Calculated properties

When BeSi<sub>4</sub>O<sub>9</sub> (P-1) (face: (0 0 1), atoms: as cut) is calculated with a search for surface states (r2SCAN), the calculated energy range of the band gap covered by surface states is 2.91 eV, the calculated extent of occupied surface states into the band gap is 0.00 eV and the calculated extent of unoccupied surface states into the band gap is 2.91 eV.